{"formula": "orthorhombic SrTeSe3", "sg": "Pnma", "xc": "r2SCAN+rVV10", "E(VB) − E(VB−1) [eV]": 0.02}
{"formula": "monoclinic Na2GaRhO4", "sg": "P2/m", "xc": "r2SCAN", "n-type DOS effective mass [mₑ]": 0.86, "effective density of states in the conduction band at room temperature [cm^-3]": 2e+19, "gap to the next-higher conduction band [eV]": 1.01, "hole effective mass [mₑ]": 2.5, "DOS effective mass m*_DOS (holes) [mₑ]": 3.1, "hole effective density of states (Nv) at room temperature [cm^-3]": 1.4e+20}